Computed values

initially bare Si0.5Ge0.5(100), with buckled dimers (p(2×2)), after adsorbing 4.9 HCl per nm², surface unit cell of 1.23 nm² by r2SCAN+rVV10 (remark: a rebuilt layer, which a real surface needn't reach; from a provisional projection; one random arrangement of the alloy) => mean ICOHP of the intact back bonds to Ge, Si before the modification (surface Ge bonded to 1 H of the added atoms) -4.68 eV, mean ICOHP of the intact back bonds to Ge, Si after the modification (surface Ge bonded to 1 H of the added atoms) -5.24 eV